orthorhombic NaCuZrTe<sub>3</sub> (Pnma) by r²SCAN+rVV10 → states at Fermi level with spin-orbit coupling 0.03 per eV per atom
monoclinic PbBiVO<sub>5</sub> (C2/m) by DFT (r2SCAN) → formation energy -1.94 eV per atom